crystal  space group  method  result
Li3AlS3  C2/m  HSE06 hybrid DFT  calculated minimum direct band gap 4.85 eV
HO4PV2  I41/amd, tetragonal  r2SCAN+rVV10  ΔH_f -2.0 eV atom⁻¹